We ran DFT (PBEsol) on Hf2Ta2C3 (R-3m) and found that its shear modulus is 177 GPa and its Young's modulus is 431 GPa.
We ran r2SCAN meta-GGA on SrRh₁₂B₆ (R3̄m) and found that its shear modulus is 86.6 GPa and its Young's modulus is 230 GPa.
We ran r2SCAN+rVV10 on BiInTe (P21/m) and found that its shear modulus is 15 GPa and its Young's modulus is 38 GPa.
When TiCuSn (P6₃mc) is calculated with r2SCAN meta-GGA, the shear modulus is 56 GPa and the Young's modulus is 142 GPa.
When ZnBeGe₂N₄ (I4̄) is calculated with r2SCAN meta-GGA, the shear modulus is 124 GPa and the Young's modulus is 308 GPa.
We ran r2SCAN+rVV10 on Ti₄NbTe₈ (C2/m) and found that its shear modulus is 31 GPa and its Young's modulus is 77 GPa.
We ran r2SCAN+rVV10 on Ag2SnSeS2 (Cmc21) and found that its shear modulus is 11 GPa and its Young's modulus is 30 GPa.
When LiMgPO4 (Pnma) is calculated with r2SCAN meta-GGA, the shear modulus is 66 GPa and the Young's modulus is 161 GPa.